TiNiCo<sub>2</sub>Al<sub>10</sub> (I4/mmm, tetragonal) | optB88-vdW (remark: doubtful: it includes the strain energy of another functional's geometry) | enthalpy of mixing ΔH<sub>mix</sub> from the P4/mmm end members TiCoAl<sub>5</sub> and NiCoAl<sub>5</sub>: 21.42 meV per atom